Simulation summary

compound, space group, case, method, remark, result
Hf3Te2, "I4/mmm, no. 139", "2D sheet, 2 layers", r²SCAN+D3(BJ), -, calculated E_gap 0.00 eV
CrPd2Au, "P4/mmm, no. 123", "nickel-for-chromium substitution, 1 in 8", r²SCAN+rVV10, doubtful, electronic DOS in a window of about ±0.4 eV centered on the Fermi energy 0.846 states/eV per atom; spin polarization P close to the Fermi level 47.57 %
Ca4PbTe5 (100), "I4/mmm, no. 139", 9.0 Å film, hybrid DFT (HSE06), -, calculated smallest direct gap 1.903 eV
SrCa8Sb6, "R-3, no. 148", "tin-for-antimony substitution, 1 in 12", DFT (r2SCAN), doubtful: it relaxed to a cell whose proportions differ from the given one's by over 8%, energy of substitution 2.08 eV
Nb2CSi, P63/mmc, "(11-20) surface, 8.0 Å film", DFT (r2SCAN), -, electron work function 3.94 eV
CuNO3, "R-3c, no. 167", -, DFT (PBEsol), -, onset energy of strong light absorption (abs. coeff. 10/μm) 0.782 eV; optical reflectivity at a wavelength of 589 nm 53.54 %; index of refraction n for 589 nm light 1.334; imaginary part of the refractive index at 589 nm 2.457; index of refraction n for 193 nm light 1.500; imaginary part of the refractive index at 193 nm 0.671
TaNbW6, P4/mmm, "neutral Nb vacancy, 32-atom cell", DFT (r2SCAN), -, mean radial displacement of the defect's first coordination shell (positive outward) -0.052 Å; maximum host-atom displacement Δr_max 0.052 Å
KPdH, Cmcm, -, DFT (r2SCAN), -, a 5.462 Å; unit-cell parameter b 8.875 Å; c-axis length 5.461 Å